yttrium selenide fluoride (YSeF) in P6_3/mmc
functional: DFT (r2SCAN)
heat of formation: -3.2 eV atom⁻¹

WSi in P2_13
functional: DFT (r2SCAN)
volume: 14 Å³/atom

Li19Cu6Cl17 in Cmmm
functional: optB86b-vdW
crystallographic density D_x: 2.75 g/cm^3
energy relative to the most stable decomposition products: 36 meV/atom
density of states at the Fermi level: 0.08 per eV per atom

SbBO3 in Pc
functional: r2SCAN+rVV10
lowest Γ-point optical vibrational wavenumber: 48 cm^-1
highest phonon frequency at Γ with the non-analytical term correction: 1413 cm^-1